Calculations on palladium monoselenide (No. 186) with PET-OMAD-S (machine-learned potential) yield a ΔE relative to P42/m of 247.5 meV per atom.
Calculations on PtSe (No. 216) with LDA (remark: doubtful: it includes the strain energy of another functional's geometry) yield a ΔE relative to P42/m of 356.1 meV per atom.